Simulation summary

| crystal | symmetry | system | theory | remark | result |
|---|---|---|---|---|---|
| NiZn5 intermetallic | Amm2, orthorhombic | - | PBEsol | - | density of states within about 0.4 eV of the Fermi level 0.311 states/eV per atom |
| tantalum vanadium carbide (Ta5V2C7) | R-3m, rhombohedral | N substitutional on C (N_C) (site 3 of 4), 4.76% N | BEEF-vdW | - | density of states within about 0.4 eV of the Fermi level 0.405 states/eV per atom |
| Ti6CuGa2 intermetallic | P-62m, hexagonal | neutral Ti vacancy defect (VTi) (13-fold site), 27-atom cell | HSE12s | - | density of states within about 0.4 eV of the Fermi level 0.729 states/eV per atom |
| hafnium niobium titanium carbide (Hf3Nb3TiC7) | Cm, monoclinic | - | MS0 | - | density of states within about 0.4 eV of the Fermi level 0.242 states/eV per atom |
| SrFe2P4 | I4/mmm | Cu substituting for Fe, 1 in 8 | PBEsol | doubtful: the average over energy may be far from the value at the Fermi level itself, and can even change the other way | density of states within about 0.4 eV of the Fermi level 0.562 states/eV per atom |
| Ru5Co3Ge2Si6 | P4mm, tetragonal | Ni substitutional on Si (NiSi) (site 4 of 6), 8.33% Ni | PBEsol | - | density of states within about 0.4 eV of the Fermi level 0.510 states/eV per atom; net spin moment of the cell 0.000 μB; largest spin moment on one atom 0.000 μB |
| MoPt2Si3 | Pmc21 | - | PBEsol | - | density of states within about 0.4 eV of the Fermi level 0.214 states/eV per atom |
| Ca2MnPd9 intermetallic | P4/mmm, tetragonal | neutral Pd vacancy defect (VPd) (site 3 of 4), 24-atom cell | LDA | - | density of states within about 0.4 eV of the Fermi level 0.819 states/eV per atom; spin polarisation near the Fermi level 1.07 %; net spin moment of the cell 8.911 μB; largest spin moment on one atom 3.742 μB |
| Hf3Ti2TaN6 | C2/m | - | r2SCAN+SOC | - | density of states within about 0.4 eV of the Fermi level 0.376 states/eV per atom |
| scandium indium selenide (Sc2InSe) | P6_3/mmc, hexagonal | Fe substitutional on In (FeIn), 1 in 8 | PBEsol | - | density of states within about 0.4 eV of the Fermi level 0.582 states/eV per atom; spin polarisation near the Fermi level -1.30 %; net spin moment of the cell 0.313 μB; largest spin moment on one atom 0.872 μB |
| VCr2AlB4 | Pmmm | - | r2SCAN+rVV10 | - | density of states within about 0.4 eV of the Fermi level 0.359 states/eV per atom |
| In2Al4N3P3 | P1 | Zn substituting for In (site 1 of 2), 1 in 4 | HSE06 | - | density of states within about 0.4 eV of the Fermi level 0.087 states/eV per atom |
| calcium gallium antimonide (Ca4GaSb) | P4/mmm, tetragonal | - | PBEsol | - | density of states within about 0.4 eV of the Fermi level 0.491 states/eV per atom |
| iron silver zinc oxide (FeAg2ZnO4) | P2/m, monoclinic | neutral Fe antisite on the Ag site (FeAg) (site 2 of 2), 32-atom cell | r2SCAN+rVV10 | - | density of states within about 0.4 eV of the Fermi level 0.213 states/eV per atom; spin polarisation near the Fermi level 26.21 %; net spin moment of the cell 21.02 μB; largest spin moment on one atom 3.518 μB |
| palladium phosphide (Pd2P) | P31m, trigonal | - | PBEsol | - | density of states within about 0.4 eV of the Fermi level 0.520 states/eV per atom |
| Ag3CuAl2 intermetallic | P3m1, trigonal | Ga substitutional on Al (GaAl) (site 2 of 2), 1 in 8 | BLYP | - | density of states within about 0.4 eV of the Fermi level 0.289 states/eV per atom |